DFT results

crystal; symmetry; functional; result
CoAuF5; C2/c; r²SCAN+U; magnetization M 0.00 Bohr magnetons per atom
La8FePd2; C2/m; r²SCAN; formation energy per atom -0.19 eV/atom